DFT results

crystal, space group, system, method, remark, isotropic hyperfine parameter a for ²⁷Al [MHz], axial part b of the aluminum-27 hyperfine interaction (A∥ = A_iso + 2b) [MHz]
InGaZnO4, No. 10, "complex of a native oxygen interstitial and an aluminum-on-gallium substitution, Ga and Zn ordered in rows, charge +1, spin 1/2, about Cs symmetry, nucleus: Al with 5 O at 1.81 to 1.95 Å, part of the defect, 1.95 Å from the atom with the most spin", HSE, the isotropic part lacks core polarization, -6.17, 0.99